Q: What does r²SCAN give for Hf2TaNi9 (P4/mmm)?
A: The magnitude of the Ta quadrupole coupling constant is 538 MHz and the highest zero-field quadrupole resonance frequency of the Ta nuclei is 115 MHz.

Task: estimate the r²SCAN result for the Sc-Mg-Pd compound ScMg$_{2}$Pd$_{5}$ (I4/mmm).
Answer: magnitude of the Mg quadrupole coupling constant 2.31 MHz and highest zero-field quadrupole resonance frequency of the Mg nuclei 0.692 MHz